Calculations on the (11-20) hexagonal Al1 Au1 C2 Nb4 surface (P-6m2) (4.7 Å film) with GGA-PBEsol yield a density of states within about 0.2 eV of the Fermi level of 0.584 states/eV per atom. With GGA-PBEsol, we obtain for the (100) tetragonal Ag1 Mg6 Rh1 surface (I4/mmm) (6.8 Å film) (remark: doubtful) a density of states within about 0.2 eV of the Fermi level of 0.357 states/eV per atom.